Computed values

Sc3N2S (P-3m1, trigonal) by r2SCAN → volume-specific absorption cross-section σ_abs/V of a small sphere in H₂O (400–700 nm) 12 μm²/μm³, volume-specific absorption cross-section σ_abs/V of a small sphere in H₂O (700–1350 nm) 19 μm²/μm³
Ti3MoIn2 (Cmmm) by r2SCAN → volume-specific absorption cross-section σ_abs/V of a small sphere in H₂O (400–700 nm) 10 μm²/μm³, volume-specific absorption cross-section σ_abs/V of a small sphere in H₂O (700–1350 nm) 3.6 μm²/μm³
Ba2Pt6GeAs (R-3m) by r2SCAN → volume-specific absorption cross-section σ_abs/V of a small sphere in H₂O (400–700 nm) 17 μm²/μm³, volume-specific absorption cross-section σ_abs/V of a small sphere in H₂O (700–1350 nm) 6.7 μm²/μm³
Ag2Mg2La (I4/mmm, tetragonal) by r2SCAN → volume-specific absorption cross-section σ_abs/V of a small sphere in H₂O (400–700 nm) 27 μm²/μm³, volume-specific absorption cross-section σ_abs/V of a small sphere in H₂O (700–1350 nm) 4.8 μm²/μm³